First-principles data

r2SCAN+rVV10 predicts that rhombohedral CaPd₃P₁₆F₄₈ (R3m) (remark: the magnetic order is undecided) has a net magnetic moment μ of 0.0 μ_B/atom.
r2SCAN+rVV10 predicts that orthorhombic Ra₂IrO₅ (Pnma) has a net magnetic moment μ of 0.0 μ_B/atom.
r2SCAN meta-GGA gives TmNi4In (F-43m) (remark: 4f moments left out) a net magnetic moment μ of 0.0 μ_B/atom.
r2SCAN meta-GGA predicts that Sc2NbN (Immm) has a net magnetic moment μ of 0.0 μ_B/atom.
HSE06 hybrid DFT predicts that Ga2GeS (I-42d) has a net magnetic moment μ of 0.0 μ_B/atom.
r2SCAN meta-GGA predicts that monoclinic MgSbO₂Cl (P2₁/m) has a net magnetic moment μ of 0.0 μ_B/atom.
r2SCAN+rVV10 gives La4ON2 (R-3m) (remark: the magnetic order is undecided) a net magnetic moment μ of 0.1 μ_B/atom.
r2SCAN meta-GGA predicts that tetragonal NpRhGa₅ (P4/mmm) has a net magnetic moment μ of 0.0 μ_B/atom.
r2SCAN meta-GGA predicts that tetragonal Sc₂TiN₃ (I4/mmm) has a net magnetic moment μ of 0.0 μ_B/atom.
r2SCANh gives tetragonal LuAg₁₆Ga₇Al₈S₃₂ (I4̄) a net magnetic moment μ of 0.0 μ_B/atom.
r2SCAN meta-GGA gives monoclinic TcAg₈Ge₇Si₈P₂₄ (Cm) a net magnetic moment μ of 0.0 μ_B/atom.
r2SCAN meta-GGA gives orthorhombic Co₇Ni₃ (Amm2) a net magnetic moment μ of 1.5 μ_B/atom.
DFT (PBEsol) gives A15 Cr₃Si a net magnetic moment μ of 0.0 μ_B/atom.
r2SCAN meta-GGA predicts that tetragonal NiIr₄ (I4/m) has a net magnetic moment μ of 0.2 μ_B/atom.
r2SCAN+rVV10 gives trigonal ordered CdTe₀.₈Se₀.₂ (P3m1) a net magnetic moment μ of 0.0 μ_B/atom.
r2SCAN meta-GGA gives orthorhombic Zr₂Ir₃Si₄ (Cmce) a net magnetic moment μ of 0.0 μ_B/atom.
r2SCAN meta-GGA predicts that monoclinic Ca₁₆AgSi₇O₃₂ (Cm) (remark: the magnetic order is undecided) has a net magnetic moment μ of 0.1 μ_B/atom.
r2SCAN+rVV10 predicts that hexagonal SnW₁₇Se₃₆ (P6̄m2) (remark: the magnetic order is undecided) has a net magnetic moment μ of 0.0 μ_B/atom.
r2SCAN meta-GGA predicts that cubic ScRuGa₃ (Pm3̄m) has a net magnetic moment μ of 0.0 μ_B/atom.
r2SCAN+rVV10 gives monoclinic BaBe(AsO₄)F (Cc) a net magnetic moment μ of 0.0 μ_B/atom.
r2SCAN+rVV10 gives orthorhombic ordered Rb₀.₅Na₂.₅Bi (Immm) a net magnetic moment μ of 0.0 μ_B/atom.
r2SCAN+rVV10 predicts that monoclinic Sb₃AsTe₆ (P2₁/m) has a net magnetic moment μ of 0.0 μ_B/atom.
r2SCANh predicts that trigonal LaMnSbO₆ (P312) has a net magnetic moment μ of 0.0 μ_B/atom.
r2SCAN+rVV10 predicts that orthorhombic CdBi₂ (Pnnm) has a net magnetic moment μ of 0.0 μ_B/atom.